With HSE06, we obtain for stannite-type CdCu<sub>2</sub>SiTe<sub>4</sub> a calculated smallest direct gap of 1.22 eV.
With r2SCAN+rVV10, without spin-orbit coupling, over all directions, we obtain for sodalite-type Al<sub>6</sub>Cd<sub>4</sub>O<sub>12</sub>Te an average electron effective mass of 0.35 m_0.
With DD-RSH-CAM with spin-orbit coupling, we obtain for orthorhombic lutetium zirconium oxide (Lu<sub>2</sub>ZrO<sub>5</sub>) (space group Cmcm, orthorhombic) a calculated E<sub>gap</sub> of 7.35 eV.
Calculations on monoclinic tin iridium selenide (SnIrSe) (space group P2<sub>1</sub>, monoclinic) with r2SCAN yield a ΔH<sub>f</sub> of -0.45 eV per atom.
Calculations on a (110)-oriented surface of orthorhombic GeMg<sub>2</sub>N<sub>4</sub>Sn (space group Pmn2<sub>1</sub>, orthorhombic) with r2SCAN+rVV10 yield a surface formation energy of 1.87 J/m2.
With an optimally tuned hybrid (PBE-based, with a spin-orbit correction), we obtain for LuGaO3 (space group P63cm) a calculated optimally tuned hybrid-functional separation between the lowest direct gap and the fundamental gap of 0.03 eV.
Calculations on a H<sub>i</sub> center in monoclinic AsRhSb (space group P2<sub>1</sub>/c, monoclinic) with the study of a defect (r2SCAN+rVV10, against HSE06's band edges) yield a ΔH<sub>f</sub> of the defect at E<sub>F</sub> = E<sub>VBM</sub> + E<sub>g</sub>/2 in its most favorable growth limit of 1.48 eV.
With r2SCAN, we obtain for a (001)-oriented surface of orthorhombic V<sub>4</sub>W<sub>3</sub>Al intermetallic (space group Pmmm, orthorhombic) (remark: on the VW side of (001), with the saddle 0.39 eV below the gas) a r²SCAN barrier height E<sub>b</sub> for dissociative chemisorption of gaseous H<sub>2</sub>O of 0.00 eV.
Calculations on tetragonal SiTeY<sub>2</sub> (space group I4<sub>1</sub>/amd, tetragonal) with r2SCAN yield a volume of 27.5 Å³/atom.
With HSE06, we obtain for orthorhombic calcium hafnium oxide (Ca<sub>2</sub>HfO<sub>4</sub>) (space group Pbam, orthorhombic) a volume of 13.2 Å³/atom.
With r2SCAN, we obtain for monoclinic Ca<sub>3</sub>Na<sub>2</sub>O<sub>10</sub>Si<sub>3</sub> (space group C2/c, monoclinic) a net spin moment of 0.00 μB per atom.
Calculations on a (10-10)-oriented surface of hexagonal Ba<sub>3</sub>O<sub>9</sub>TiWZn (space group P6<sub>3</sub>mc, hexagonal) with HSE06, as a correction to r2SCAN (remark: about 1.4 eV more on a face of like energy) yield an electron affinity (EA) from the HSE06 hybrid functional of 1.02 eV and an IP (HSE06) of 5.51 eV.